Calculated properties

Task: estimate the GGA-PBEsol result for orthorhombic Pd$_2$Pt [#63] (-3% uniaxial strain along [001]).
Answer: lowest optical phonon at the zone centre (negative if imaginary) 99.55 cm⁻¹

Task: estimate the r2SCAN meta-GGA result for monoclinic MgV$_2$O$_6$ (magnesium metavanadate) [#12] (+0.8% biaxial strain in the (001) plane) (remark: doubtful: this method may have relaxed the cell to another structure than the given one).
Answer: lowest optical phonon at the zone centre (negative if imaginary) 102.7 cm⁻¹ and mean electronic relative permittivity 3.861

Q: What does DFT-LDA give for cubic VO$_2$ (vanadium(IV) oxide) [#225]?
A: The lowest optical phonon at the zone centre (negative if imaginary) is 58.40 cm⁻¹.

Task: estimate the GGA-PBEsol result for Sc2TaPt3 [Immm].
Answer: lowest optical phonon at the zone centre (negative if imaginary) 61.26 cm⁻¹

Task: estimate the GGA-PBEsol result for monoclinic As$_2$Fe$_2$O$_7$ [#12] (on the lattice of Fe2P2O7).
Answer: lowest optical phonon at the zone centre (negative if imaginary) -114.7 cm⁻¹

Task: estimate the GGA-PBEsol result for orthorhombic Fe$_5$Sn [#65].
Answer: lowest optical phonon at the zone centre (negative if imaginary) 93.89 cm⁻¹

Task: estimate the r2SCAN meta-GGA result for tetragonal CuHf$_4$Ni [#123].
Answer: lowest optical phonon at the zone centre (negative if imaginary) 51.05 cm⁻¹

Task: estimate the PET-OMat-S (machine-learned potential) result for orthorhombic Cu$_2$S$_2$Se$_2$TiZn [#42].
Answer: lowest optical phonon at the zone centre (negative if imaginary) 61.28 cm⁻¹

Q: What does r²SCAN+D4 give for orthorhombic AlBGa$_2$P$_4$ [#38] (-3% uniaxial strain along [010])?
A: The lowest optical phonon at the zone centre (negative if imaginary) is 85.03 cm⁻¹.

Q: What does GGA-PBEsol give for orthorhombic Al$_2$GaN$_3$ [#44] (+2% biaxial strain in the (001) plane)?
A: The lowest optical phonon at the zone centre (negative if imaginary) is 218.5 cm⁻¹, the mean lattice thermal conductivity at 300 K is 93.37 W/(m K) and the mean lattice thermal conductivity at 300 K with a single isotope of each element is 97.33 W/(m K).

Task: estimate the vdW-DF-C09 result for rhombohedral BaP$_2$Zr [#166].
Answer: lowest optical phonon at the zone centre (negative if imaginary) 105.1 cm⁻¹

Q: What does GGA-PBEsol give for monoclinic Cu$_4$S$_6$SiSn [#8] (-2.4% biaxial strain in the (001) plane)?
A: The lowest optical phonon at the zone centre (negative if imaginary) is 62.32 cm⁻¹.